First-principles data

Compound & Space group & Method & Computed electronic band gap [eV] \\
\hline
Ge2Al3GaO8 & P1, triclinic & AK13 & 5.23 \\